{"compound": "Σ5 (430)/(100)[001] asymmetric tilt grain boundary in fcc Au", "method": "r²SCAN", "closest Au-Au approach [angstrom]": 2.69}